According to HSE06, H on O's site in HfZrO4 (P21) (an ordered alloy, on the 2a site with 2 Zr + 1 Hf + 1 O neighbours at a mean 2.21 Å) has a distance from the H atom to its nearest neighbour, Zr (charge +1) of 2.13 Å, a displacement of the H atom from the lattice site (charge +1) of 0.03 Å, a distance from the H atom to its nearest neighbour, Zr (charge -1) of 2.03 Å and a displacement of the H atom from the lattice site (charge -1) of 0.49 Å.